First-principles data

crystal	symmetry	system	method	result
MgRuIn	Amm2	-2.4% biaxial strain parallel to (001)	LDA+SOC	calculated band gap 0.00 eV
A-type Y2O3	P-3m1	ε_[11-20] = -2%, uniaxial	DFT (r2SCAN)	me* 0.80 m_0